Computed values

At the r²SCAN level, Np12Ir7 (R-3) shows a density of 15.28 g/cm³, an energy above competing phases of 152 meV/atom, a cohesive energy of 5.80 eV/atom and a states at Fermi level of 1.06 per eV per atom.

According to DD-RSH-CAM with spin-orbit coupling, NaInSe2 (R-3m) has a calculated band gap of 2.22 eV.

At the r2SCAN+U level, NaHg2TiF6 (C2) shows a volume of 17.9 Å³ per atom.

According to r²SCAN, LiAsF6 (lithium hexafluoroarsenate(V)) (R-3m) has a net moment of 0.00 μB per atom.